First-principles data

| Formula | Symmetry | Case | Method | ⟨dNN⟩ [Å] | d_avg (Ti site to first-shell neighbours) [Å] |
|---|---|---|---|---|---|
| titanium tantalum niobium carbide Ti3TaNb2C6 | P-6, No. 174 | lattice parameters set to V3TaNb2C6 values | GGA-PBEsol | 2.112 | 2.117 |